Calculations on Y2Zn2Tl in P4/mbm, #127 with HSE06 yield a calculated band gap of 0.00 eV.

With r2SCAN, we obtain for SrInAlSe4 in P4/nbm a calculated band gap of 2.01 eV.

Calculations on ordered Mo0.25W0.75Co2 in P-4m2, #115 with HSE12 yield a calculated band gap of 0.00 eV.

Calculations on SrAg3Al2 in P6/mmm, #191 (+3% strain along [0001], no Poisson relaxation) with HLE17 yield a calculated band gap of 0.00 eV.

With HSE12s, we obtain for BeCu2GeS4 in I-4, #82 (biaxially strained by -0.5% in the (001) plane) a calculated band gap of 2.62 eV.

With HLE17, we obtain for beta-NaFeO2-type ZnGeN2 (+2% strain along [001], no Poisson relaxation) a calculated band gap of 2.29 eV. Measurements on unstrained ZnGeN2 (Pna21) find a band gap of 3.3 eV (approximate value).

Calculations on ordered Ta1.5Nb0.5Mo in I4/mmm, #139 (biaxially strained by +1% in the (001) plane) with SG4 yield a calculated band gap of 0.00 eV.

With r2SCAN, we obtain for Ir3Si2 in P-3m1, #164 (+2% biaxial (0001) strain at constant perpendicular cell length) a calculated band gap of 0.00 eV.

With HSE06, we obtain for CsH in Pm-3m, #221 a calculated band gap of 3.62 eV. Experimentally, CsH (Fm-3m) has a band gap of 4.4 eV (at zero pressure).

With LDA, we obtain for Ca3PdGa3Ge2 in P-62m, #189 (biaxially strained by +2% in the (0001) plane) a calculated band gap of 0.00 eV.

Calculations on pseudowollastonite-type SrSiO3 (+2.4% strain along [010], no Poisson relaxation) with HSE06 yield a calculated band gap of 6.30 eV.

Calculations on Sc2Y2GaN5 in R-3m, #166 with r2SCAN yield a calculated band gap of 0.74 eV.

With HSE06, we obtain for Ru3Ni3Ge2Si2 in Cm, #8 (biaxially strained by -1% in the (010) plane) a calculated band gap of 0.00 eV.

With DD-r2SCANH, we obtain for C46H26Br6N8O12 in P-1, #2 (pressurized to 2 GPa) a calculated band gap of 3.06 eV.

Calculations on K2HgSiSe4 in I-42m, #121 (same cell size and shape as K2HgGeSe4) with LDA yield a calculated band gap of 1.82 eV.

Calculations on Ag2CdPbS3Te in Cm, #8 with HSE06 (remark: doubtful) yield a calculated band gap of 0.24 eV.